Simulation summary

MoSSe (space group P6̄m2, No. 187), +5.4% shear strain between [1-100] and [11-20] by PBE+D3(BJ) => strain-induced change in total energy 13.52 meV atom⁻¹, shear stress σs 4.328 GPa
TiHfC (space group R3m, No. 160) by SCAN => N(E) within ~0.2 eV of EF 0.612 states/eV per atom, mean carrier speed at the Fermi energy 3.259 10⁵ m/s
SrBeTiPb2 (space group P4/nmm), +0.75% biaxial strain in the (001) plane by DFT (PBE) (remark: doubtful) => N(E) within ~0.2 eV of EF 1.040 states/eV per atom, maximum site-projected spin moment 0.001 Bohr magnetons, strain-induced change in total energy 13.44 meV atom⁻¹, average in-plane stress (σxx + σyy)/2 (tensile > 0) 1.211 GPa, DOS spin polarization near EF -5.13 %
ZnSe (space group P6₂22, No. 180) by DFT (PBEsol) (remark: doubtful) => static dielectric constant 17 [lab value: ZnSe (F-43m): static permittivity = 9.1 (clamped)]